{"formula": "monoclinic HfO₂", "sg": "No. 14", "case": "Ti-F pair (Ti_Hf–F_O), charge -1, spin 1, on the O site with 3 Hf at a mean 2.08 Å, about C1 symmetry, nucleus: Hf with 7 O at 2.07 to 2.27 Å, 3.31 Å from the atom with the most spin", "xc": "r2SCAN on HSE06 geometries", "remark": "hardly checked against measurements for such a metal; the isotropic part lacks core polarization", "isotropic hyperfine coupling constant of ¹⁷⁷Hf [MHz]": 2.37, "dipolar ¹⁷⁷Hf hyperfine coupling constant T (A∥ = a_iso + 2T) [MHz]": -0.07}
{"formula": "amorphous Si₄₀O₇₀ cell representing SiOₓ at x = 1.75", "case": "one N2 molecule, at one cell's bottleneck, in a ring of 8 Si and 8 O atoms, centred 2.34 Å from the nearest atom of the undisturbed glass, closest contact N to O 2.64 Å", "xc": "rev-vdW-DF2 on r2SCAN+rVV10 geometries", "remark": "not checked against measurements; the glass is a bond-switching model", "bottleneck energy of the easiest permeation path through the glass, relative to the permeant in vacuum [eV]": 0.43, "migration barrier from the lowest-energy site to the highest saddle point on the most favorable path through the glass [eV]": 0.73}